Formula & Case & Functional & Remark & Hf 4f7/2 core-level binding energy (CLBE, from the surface's pre-adsorption vacuum level, aligned to one measured peak) [eV] \\
\hline
bare monoclinic HfO2(-111) & surface Hf atom (bonded to 6 O, and to F of the adsorbate; 1.3 Å below the adsorbate-free surface's top heavy atom) beside reacted HF (split into F (on Hf) and H (on O)), coverage 0.76 per nm² & HSE06 ΔSCF on r²SCAN+rVV10 geometries & its lab check passed, but had no case like this; its calibration, in a metal, may not carry over; other products may be lower; less sure for a transition metal in a compound & 21.51 \\